Crystal, Case, Functional, Remark, Ground-state intrinsic atomic orbital charge q_IAO of N [e]
Si₃N₄ on polar GaN surfaces, N atom (bonded to 3 Si at 1.71 to 1.76 Å; 3.6 Å from the defect's centre; 5.3 Å into the amorphous Si3N4 from the interface at the N face (000-1) of GaN) at an N vacancy (charge -1; 3.7 Å into the amorphous Si3N4 from the interface at the Ga face (0001) of GaN) in a stack, HSE06, one small model of the interface; includes a wider rearrangement of the stack; atoms move off their sites; a lower structure may be missing, -1.12